Cu2GeS3 [Imm2], Br substituting for S (next to 2 Cu and 2 Ge), 1 in 15 by GAM -> density of states within about 0.4 eV of the Fermi energy 0.184 states/eV per atom
CoCuSnBi [P3m1, No. 156], (11-20) surface, 8.1 Å thick by PBEsol -> density of states within about 0.2 eV of the Fermi energy 0.868 states/eV per atom